GaB₃N₃P (P3m1, trigonal) by r²SCAN+rVV10 (remark: doubtful: it includes the strain energy of another functional's geometry) => formation energy 0.0 eV per atom
GeSiO4 (C2221) by SevenNet-l3i5 (machine-learned potential) => volume 15 Å³ per atom
Ca2CuFeO4 (P4/mmm), +1.2% biaxial strain in the (001) plane by DFT (PBEsol) => volume 12 Å³ per atom
lead aluminum titanium oxide PbAl₂TiO₆ (P3̄m1, trigonal) by DFT (PBEsol) => magnetic moment 0.0 μB per atom